Simulation summary

compound & symmetry & system & theory & lowest optical phonon at the zone centre (negative if imaginary) [cm⁻¹] \\
\hline
In2GaPAs2 & P3m1 & +3% uniaxial strain along [0001] & SevenNet-l3i5 (machine-learned potential) & 53.11 \\